bare (111)-oriented copper surface, surface Cu atom (bonded to 9 Cu, and to 2 Co of the adsorbate; level with the adsorbate-free surface's top heavy atom) beside intact adsorbed Co2(CO)8, coverage 1.14 per nm² | PBEsol ΔSCF on r2SCAN+rVV10 geometries (remark: its lab check passed, but had no case like this; at best metastable, as a reacted form is lower) | Cu 2p3/2 binding energy (referenced to the Fermi level, calibrated to one measured line): 932.74 eV | Cu 2p3/2 binding energy shift relative to the substrate peak: -0.07 eV